Q: What does r²SCAN+rVV10 give for K2BeSnCl6 [R3]?
A: The conduction-band effective mass parallel to the ab plane is 2.0 m0 and the electron m* (∥ c) is 1.1 m0.

Task: estimate the r2SCAN result for TlLa2NpO8 [P2/m].
Answer: conduction-band effective mass 5.20 m0

Q: What does r²SCAN+rVV10 give for Zr2BCl2 [R-3m]?
A: The mean Bader atomic volume of zirconium is 13.2 Å³, the mean Bader atomic volume of boron is 17.1 Å³ and the mean Bader atomic volume of chlorine is 26.2 Å³.

Experiment gives AlP (zincblende, F-43m) a refractive index of 3.027 (300 K) and a refractive index of 3 (298 K).
Task: estimate the r²SCAN shifted to the HSE06 gap result for wurtzite AlP.
Answer: no(589 nm) 2.87 and index of refraction along c at a wavelength of 589 nm 2.94

Q: What does r2SCAN give for tetragonal SrWO4?
A: The stiffness coefficient c16 is -14.5 GPa.

Q: What does r²SCAN shifted to the HSE06 gap give for Pr2H2SeS [P-3m1]?
A: The no(589 nm) is 2.88 and the index of refraction along c at a wavelength of 589 nm is 2.74.

Task: estimate the r2SCAN result for RuAl12 [Im-3].
Answer: stiffness coefficient c11 182 GPa, stiffness coefficient c12 60.9 GPa and stiffness coefficient c44 75.5 GPa

When CuInS2 (I-42d) is measured, the electronic permittivity is 6.3 (298 K, from refractive index squared) and the size of the birefringence is 0.0082 (ne < no). When CuInS2 (chalcopyrite, I-42d) is measured, the refractive index is 2.6.
Q: What does r²SCAN shifted to the HSE06 gap give for CuInS2 [R3m]?
A: The static refractive index n(0) is 2.89, the optical permittivity ε_opt is 8.36, the refractive index n (λ = 589 nm) is 3.11, the optical birefringence (λ → ∞) is 0.051, the birefringence at a wavelength of 589 nm is 0.035 and the direct absorption onset at α = 1 μm⁻¹ is 1.21 eV.